monoclinic Ga2O3, Ga vacancy (V_Ga), Ga site with 4 O ligands, mean bond length 1.84 Å, net spin moment 3 μB when the charge is +2 and 2 μB when it is +1 by DD-r2SCAN (remark: the same atoms are lower as another defect; the spin is unsure; such values missed their lab check) -> relaxation energy in charge state +2, from the equilibrium geometry of charge state +1 1.23 eV, Huang–Rhys factor in charge state +2, starting from the geometry of charge state +1 32, ħω_eff, charge state q = +2, along the +2/+1 configuration coordinate 33 meV, relaxation energy in charge state +1, from the equilibrium geometry of charge state +2 1.60 eV, Huang–Rhys factor in charge state +1, starting from the geometry of charge state +2 39, ħω_eff, charge state q = +1, along the +2/+1 configuration coordinate 37 meV
clean Si(111)-2×2 with adatoms, band of the antisymmetric deformation of SiH3 bonded to Si (2 modes per cell) at the reacting site after the step Si2H6(g) → Si2H5* + H* (at an adatom and the nearest rest atom (bare Si and bare Si)), A_cell = 1.5 nm² by r2SCAN+rVV10 (remark: the product may have lower forms) -> harmonic freq. (intensity-weighted avg.) 932 1/cm, vibrational wavenumber in the harmonic approximation with hydrogen exchanged for deuterium 670 1/cm
zinc blende Al0.67Sc0.33N with Be on 12.5% of the cation sites and compensating vacancies on 4.17% of the N sites, stress-free, one quasi-random Al26Sc16Be6N46 cell by HSE06 on r2SCAN+rVV10 geometries (remark: not checked against measurements) -> ΔEv relative to wurtzite (anion alignment) -0.20 eV, ΔEc relative to wurtzite (anion-aligned) 0.05 eV
clean (0001) facet of Ru, reaction HfCp(NMe2)3 → Hf(C5H5)(NMe2)2* + NMe2* (HfCp(NMe2)3 = (cyclopentadienyl)tris(dimethylamido)hafnium) at a full inhibitor layer of iodoethane (bound by EtI → C2H4* + I* + ½ H2; 2.5 per nm²), slab cell with a surface area of 1.57 nm² by r2SCAN+rVV10 (remark: not checked against measurements; from a constrained structure, not a true saddle; the inhibitors move aside, over an unknown barrier) -> ETS − E(separated reactants) 1.73 eV, barrier height measured from the adsorbed state 2.67 eV, ΔETS, inhibited minus uninhibited surface, each at its best site 4.21 eV
InGaZnO4 quenched into the amorphous state at 270 K ps⁻¹, In atom (bonded to 6 O at 2.07 to 2.35 Å), undefected host, quenched structure no. 1 by DFT (r2SCAN) (remark: such values missed their lab check, which had only other elements; a learned potential made the glass) -> ¹¹⁵In NMR quadrupolar coupling parameter C_Q -297 MHz, quadrupole asymmetry parameter η 0.66
IrLi (P-6m2, no. 187), no grain boundaries, completely diffuse surface scattering, orientation average by r2SCAN + a Boltzmann size-effect model (remark: not checked against measurements; its bulk resistivity comes from a calculation that missed its lab check) -> ρ(295 K) of a square wire, w = h = 5 nm 1510 micro-ohm cm, ρ(295 K) of a square wire, w = h = 10 nm 935 micro-ohm cm, ρ(295 K) of a square wire, w = h = 20 nm 656 micro-ohm cm, ρ(295 K) of a square wire, w = h = 50 nm 502 micro-ohm cm
NiCp2 adsorbed on bare cubic TaN(100), distorted, molecularly adsorbed at 0.65 per nm² by vdW-DF2 (remark: the same calculation in r2SCAN+rVV10 missed its lab check; partly dissociated, with a bond stretched by over 18%; the thin slab distorts; the surface is metastable, as it has a lower form) -> E_ads (negative for stable adsorption) -2.53 eV
α-cristobalite SiO2(101) with 4.9 Si-CH3 per nm², F atom (bonded to C of the surface) of reacted ClF3 (split into ClF (with no bond to the surface), CH3F (with CH3 from the slab, with no bond to the surface) and F (on Si)), coverage 0.61 per nm² by PBEsol ΔSCF on r2SCAN+rVV10 geometries (remark: its lab check passed, but had no case like this; other products may be lower) -> EB(F 1s) (adsorbate-free surface E_vac = 0, calibrated to one experimental line) 691.49 eV
4H-CSi (P63mc, no. 186), Gd on the C site (Gd_C), lattice site of multiplicity 2 and Wyckoff letter a, bonded to 4 Si, bond lengths averaging 1.89 Å by DFT (r2SCAN) -> gadolinium Bader net charge at a total defect charge of +5 1.65 e, gadolinium Bader net charge at a total defect charge of +4 1.53 e, gadolinium Bader net charge at a total defect charge of +3 1.14 e, gadolinium Bader net charge at a total defect charge of +2 1.06 e, gadolinium Bader net charge at a total defect charge of +1 0.98 e, gadolinium Bader net charge at a total defect charge of 0 1.18 e
monoclinic HfO2, interstitial H adjacent to an O vacancy (H_i–V_O), global-minimum configuration found for each charge state by hybrid DFT (HSE06) (remark: not checked against measurements) -> (1−/2−) CTL above the VBM 5.45 eV, ∂(ε(-1/-2) − E_VBM)/∂P 11 meV/GPa, rate of change with pressure of EC − ET for the (-1/-2) level -11 meV/GPa
interstitial Al in amorphous TeO2, in charge state +3, mean value across supercells by PBEsol on r2SCAN geometries (remark: not checked against measurements; a learned potential made the glass; a saddle is unconfirmed; a lower path may be missing) -> migration barrier over 10 Å from the lowest-energy site 3.00 eV
gas-phase ion-pair formation e⁻ + GaMe2(OSiH3) → GaMe(OSiH3)⁺ + CH3⁻ + e⁻ by ωB97M-V//ωB97X-D3(BJ) (remark: not checked against measurements) -> thermochemical onset at 0 K 9.76 eV
isolated Ge⁰–Nb⁰ atom pair, for the lowest-energy unrestricted determinant found by scalar-relativistic MP2 (remark: unlike r2SCAN's) -> net number of unpaired spins at a separation of 1.8 Å 1, net number of unpaired spins at a separation of 2 Å 1, net number of unpaired spins at a separation of 2.2 Å 1
monoclinic (P21/c) HfO2 with Al on 6.25% of the cation sites, Si on 3.12% of the cation sites and compensating vacancies on 1.56% of the O sites, stress-free, one quasi-random Hf29Al2SiO63 cell by hybrid DFT (HSE06) -> one third of the trace of the static dielectric tensor at fixed strain 16.7, lowest principal clamped static permittivity ε^S 14.4, intermediate principal component of the static permittivity tensor (clamped) 17.0, highest principal static relative permittivity at constant strain 18.8
cleavage of the Ti–O bond of the titanium silicate cluster model Ti(OH)3-OSi(OH)3 by OH⁻ in water, extra explicit H2O: 3, etchant: 1 mol/L, reaction type: hydrolysis by r2SCAN-D4/SMD//B3LYP-D4 (remark: this method missed its lab check; the change with temperature is unreliable; the vibrations don't confirm a saddle; the metal has fewer neighbors than in many solids, so may react far more easily than its film; the metal may hold too few waters; ωB97M-V's barriers on metals are below measured ones; forms with a further bridge, which can be much lower, were left out) -> log10 of the pseudo-first-order Eyring rate constant per bond in s⁻¹ at 80 °C and 1 mol/L etchant 6.5
gaseous SnMe2(Me-amd), name: (N,N'-dimethylacetamidinato)dimethyltin by ωB97M-V//ωB97X-D3(BJ) (remark: not checked against measurements) -> adiabatic ionization potential 4.77 eV
a-In–Ga–Zn–O with cation ratio In:Ga:Zn = 5:1:6, In atom (neighbours O at 2.06, 2.09, 2.15, 2.17 and 2.19 Å; nearest metal Zn at 2.98 Å; 2.52 Å from the defect) at interstitial H (charge +1; as a hydroxyl; nearest metals In at 2.5 Å, In at 2.7 Å, In at 2.7 Å, Zn at 2.8 Å and Zn at 3.0 Å) by LAK on r2SCAN geometries (remark: such values missed their lab check, which had only other elements; a learned potential made the glass) -> ¹¹⁵In NMR quadrupolar coupling parameter C_Q 276 MHz, quadrupole asymmetry parameter η 0.28
BF adsorbate on Mo(321) by rev-vdW-DF2 -> net Bader charge of the adsorbate -0.62 e, work function change upon adsorption at one adsorbate per 1.11 nm² 0.15 eV, highest unscaled harmonic adsorbate frequency ω_max 1104 1/cm
Dy-doped rocksalt AlN with 33.3% of the cation sites substituted, σ = 0, single SQS configuration, Al32Dy16N48 by DFT (LDA) (remark: not checked against measurements) -> cell parameter a 4.390 Å
uncovered (111) face of iridium, C atom (in CH; bonded to H, and to 3 Ir of the surface) of reacted CH2 (split into CH (on Ir) and H (on Ir)), adsorbed at a surface density of 0.98 × 10¹⁴ per cm² by r2SCAN+rVV10 (remark: other products may be lower) -> bond distance R(C–H) 1.09 Å, shortest adsorbate–surface C–Ir distance 2.00 Å, longest C–Ir bond length to the surface 2.03 Å, height along the surface normal, measured from the adsorbate-free slab's topmost heavy atom 1.3 Å
cubic AsB, Sb on the B site (Sb_B) by DFT (r2SCAN) -> dNN(Sb–As) at q = +2 2.43 Å, Sb dopant offset from the lattice site at q = +2 0.07 Å, dNN(Sb–As) at q = +1 2.46 Å, Sb dopant offset from the lattice site at q = +1 0.02 Å, dNN(Sb–As) at q = 0 2.49 Å, Sb dopant offset from the lattice site at q = 0 0.39 Å
B3Nb2 (Cmcm, no. 63) by rev-vdW-DF2 (remark: not checked against measurements) -> E_f -0.78 eV atom⁻¹
gaseous MoCpEt(CO)3 by ωB97M-V//PBE0-D3(BJ) -> electronic ground-state spin multiplicity 1
180° ferroelectric domain wall parallel to (100) in the polar orthorhombic (Pca2_1) phase of Hf0.5Zr0.5O2, with the tetragonal pattern kept and the polar layers in register, cations ordered in planes that alternate along c, at -1% biaxial strain across the polar axis by LDA on r2SCAN+rVV10 geometries (remark: not checked against measurements; the cell's two walls differ) -> domain wall energy 255.1 mJ/m², DW motion barrier for a uniform one-step displacement of the whole wall, O confined to its cation tetrahedron 93.1 mJ/m²